Calculations on an isolated neutral S–Se atom pair (lowest state identified, atoms colliding head-on, vs. initial relative kinetic energy) with scalar-relativistic PBE0 (remark: not checked against measurements) yield a minimum internuclear distance at a collision energy of 1000 eV of 0.514 Å and a minimum internuclear distance at a collision energy of 3000 eV of 0.3391 Å.